First-principles data

- interstitial carbon close to the interface of SiO2 with the (11-20) face of 4H-SiC, 1.3 Å into the amorphous SiO2 from interface 2, bonded to 1 C + 1 H + 1 O + 1 Si at charge +2, bonded to 1 O + 2 Si at charge -2: r²SCAN (remark: one site in one model; shallow levels aren't counted; the defect moves or rebonds away from this site) equilibrium charge state for EF = E_VBM of 4H-SiC 2 e, stable charge state at the CBM of 4H-SiC 0.00 e
- interstitial carbon close to the interface of Al2O3 with the (0001) face of 4H-SiC, 4.0 Å into the amorphous Al2O3 from interface 2, the C face, (000-1), of 4H-SiC against Al2O3, bonded to 1 Al + 2 O at charge +2, bonded to 5 Al at charge -4: r²SCAN (remark: one site in one model; shallow levels aren't counted; includes a wider rearrangement of the stack; the defect moves or rebonds away from this site; its depth differs with its charge) equilibrium charge state for EF = E_VBM of 4H-SiC 2 e, stable charge state at the CBM of 4H-SiC -4 e